Simulation summary

| crystal | case | functional | remark | result |
|---|---|---|---|---|
| InGaZnO4 (amorphous, low density, 4.75 g/cm³) | O atom (bonded to 1 In and 2 Zn; 2.84 Å from the defect) at interstitial H (charge +1; as a hydroxyl; nearest metals Ga at 2.4 Å, Zn at 2.6 Å, In at 2.7 Å, Ga at 3.2 Å and Zn at 3.3 Å) | LAK on r2SCAN geometries | such values missed their lab check; a learned potential made the glass; includes a lasting rearrangement of the glass | quadrupole coupling C_Q of ¹⁷O 3.57 MHz |
| amorphous mixed oxide of indium, gallium and zinc in the atomic proportions 1:1:2 | O atom (bonded to 2 Ga and 2 Zn; 3.60 Å from the defect) at an O vacancy holding one H (charge +1; as H on metal; the missing O was bonded to 1 In and 2 Zn; nearest metals Zn at 1.9 Å, Zn at 1.9 Å, In at 2.8 Å, Ga at 3.2 Å and Ga at 3.4 Å) | HSE06 on r2SCAN geometries | such values missed their lab check; a learned potential made the glass | quadrupole coupling C_Q of ¹⁷O -1.43 MHz |
| amorphous In-Ga-O with In:Ga = 1:5 | O atom (bonded to 3 Ga; 3.68 Å from the defect) at interstitial H (charge -1; as a hydroxyl; nearest metals Ga at 2.5 Å, Ga at 2.6 Å, Ga at 2.8 Å, Ga at 3.0 Å and Ga at 3.2 Å) | LAK on r2SCAN geometries | such values missed their lab check; a learned potential made the glass; metals trap two of the electrons, and in HSE06 such forms are almost never as stable as charge +1; includes a lasting rearrangement of the glass | quadrupole coupling C_Q of ¹⁷O 4.45 MHz |
| amorphous In-Zn-O with In:Zn = 2:1 | O atom (bonded to 3 In and 1 Zn; 3.20 Å from the defect) at an O vacancy with one H 4.4 Å away (charge -1; as H on metal; the missing O was bonded to 2 In and 2 Zn; the metals nearest to the vacant site are In at 1.8 Å, In at 2.0 Å, Zn at 2.2 Å, Zn at 3.2 Å and In at 3.5 Å) | r2SCAN | such values missed their lab check; a learned potential made the glass; the structure isn't a minimum in HSE06; it may ionize in a larger cell; metals trap two of the electrons, and in HSE06 such forms are almost never as stable as charge +1 | quadrupole coupling C_Q of ¹⁷O 2.93 MHz; field-gradient asymmetry η 0.64 |
| amorphous mixed oxide of indium, gallium and zinc in the atomic proportions 5:1:6 | O atom (bonded to 1 In, 1 Ga and 2 Zn; 3.54 Å from the defect) at an O vacancy with one H 3.3 Å away (charge -1; as H on metal; the missing O was bonded to 2 In and 2 Zn; the metals nearest to the vacant site are In at 1.6 Å, Zn at 1.8 Å, Zn at 2.0 Å, Zn at 2.3 Å and Zn at 3.6 Å) | HSE06 on r2SCAN geometries | such values missed their lab check; a learned potential made the glass; it may ionize in a larger cell; metals trap two of the electrons, and in HSE06 such forms are almost never as stable as charge +1 | quadrupole coupling C_Q of ¹⁷O 1.83 MHz |
| amorphous In-Ga-Zn oxide (In:Ga:Zn = 3:2:1) | O atom (bonded to 1 In and 2 Ga; 3.37 Å from the defect) at interstitial H (charge +1; as a hydroxyl; nearest metals Ga at 2.4 Å, In at 2.6 Å, Ga at 2.7 Å, Ga at 2.7 Å and In at 3.2 Å) | LAK on r2SCAN geometries | such values missed their lab check; a learned potential made the glass | quadrupole coupling C_Q of ¹⁷O 5.05 MHz |
| amorphous Ga-Zn-O with Ga:Zn = 2:1 | O atom (bonded to 4 Zn at 1.93 to 2.06 Å), pristine structure from quench run 7 | HSE06 on r2SCAN geometries | such values missed their lab check; a learned potential made the glass | quadrupole coupling C_Q of ¹⁷O 1.75 MHz |
| amorphous mixed oxide of indium, gallium and zinc in the atomic proportions 1:3:2 | O atom (of a hydroxyl; neighbours Ga at 1.98 Å (which has 3 O), Ga at 2.14 Å (5 O), In at 2.26 Å (5 O); H at 0.973 Å; 0.97 Å from the defect) at interstitial H (charge -1; as a hydroxyl; nearest metals Ga at 2.4 Å, Ga at 2.7 Å, Ga at 2.7 Å, Zn at 2.7 Å and Zn at 2.7 Å) | HSE06 on r2SCAN geometries | such values missed their lab check; a learned potential made the glass; metals trap two of the electrons, and in HSE06 such forms are almost never as stable as charge +1; includes a lasting rearrangement of the glass | quadrupole coupling C_Q of ¹⁷O -5.65 MHz; field-gradient asymmetry η 0.44 |
| amorphous In-Ga-O with In:Ga = 2:1 | O atom (bonded to 3 In and 1 Ga at 2.00 to 2.45 Å), pristine structure from quench run 3 | r2SCAN | such values missed their lab check; a learned potential made the glass | quadrupole coupling C_Q of ¹⁷O 1.03 MHz; field-gradient asymmetry η 0.58 |
| amorphous In-Ga-O with In:Ga = 1:2 | O atom (bonded to 2 In and 1 Ga; 2.36 Å from the defect) at an O vacancy with one H 2.7 Å away (charge -1; as H on metal; the missing O was bonded to 1 In and 2 Ga; the metals nearest to the vacant site are Ga at 0.8 Å, In at 2.3 Å, Ga at 2.8 Å, Ga at 3.2 Å and Ga at 3.5 Å) | r2SCAN | such values missed their lab check; a learned potential made the glass; metals trap two of the electrons, and in HSE06 such forms are almost never as stable as charge +1 | quadrupole coupling C_Q of ¹⁷O 3.74 MHz; field-gradient asymmetry η 0.81 |
| amorphous Ga-Zn oxide (Ga:Zn = 1:5) | O atom (bonded to 1 Ga and 3 Zn; 2.71 Å from the defect) at interstitial H (charge +1; as a hydroxyl; nearest metals Zn at 2.4 Å, Zn at 2.5 Å, Zn at 2.6 Å, Zn at 2.6 Å and Ga at 2.8 Å) | r2SCAN | such values missed their lab check; a learned potential made the glass | quadrupole coupling C_Q of ¹⁷O 3.38 MHz; field-gradient asymmetry η 0.59 |
| amorphous Ga-Zn oxide (Ga:Zn = 5:1) | O atom (bonded to 2 Ga; 3.81 Å from the defect) at an O vacancy (charge +2; the missing O was bonded to 3 Ga; nearest metals Ga at 1.6 Å, Ga at 2.2 Å, Ga at 2.6 Å, Ga at 3.3 Å and Ga at 3.4 Å) | HSE06 on r2SCAN geometries | such values missed their lab check; a learned potential made the glass; includes a lasting rearrangement of the glass | quadrupole coupling C_Q of ¹⁷O 5.15 MHz |